DFT results

When Ag2Br8CePb (P-1, no. 2) is calculated with r2SCAN+rVV10, the computed direct band gap with SOC is 0.36 eV.